Computed values

formula, space group, case, method, energy relative to the unstrained cell [meV/atom], "mean in-plane stress, positive in tension [GPa]"
Ge2Si3, "C2/m, monoclinic", "biaxial ε∥ = -2.4%, (001) plane", GFN1-xTB (tight binding), 11.06, -3.272